DFT results

crystal; space group; case; method; remark; electron effective mass m* [m_e]
ordered AlP0.8As0.2; R3m; -; PBE; -; 0.33
half-Heusler HfNiSi; -; -; PBEsol; -; 0.62
ordered Sn0.375Si0.625; P-43m; -; PBEsol; -; 0.17
InGaAlAs3; Imm2; -; PBEsol+D3; -; 0.04
ordered Sc0.5In0.5N; P3m1; -; r2SCAN; -; 0.22
GeSe6Sn2; C2/m; 2D sheet, 1 layer; SCAN; -; 0.33
Al3GaPSb3; Cm; -; r2SCAN; -; 0.13
SSe3SnZr; Cm; 2D sheet, 1 layer; PBE+D3(BJ); -; 0.58
gamma-N5P3; -; -; PBEsol; -; 0.82
Cu2InLaO4; C2/m; -; r2SCAN; -; 0.53
Bi2Sb4Se3Te6; C2/m; 2D sheet, 1 layer; PBEsol+D3(BJ); -; 0.10
MgZnSnO4; Imma; -; LDA; -; 0.23
WMoSe4; Cc; -; PBE+D3(BJ); doubtful; 0.52
Mg4SeSTe2; Pm; -; PBEsol; -; 0.20
Rb2Au2I5Cl; Cm; -; PBEsol; -; 0.14
TiBr4; C2/c; -; r2SCAN+D3(BJ); -; 4.25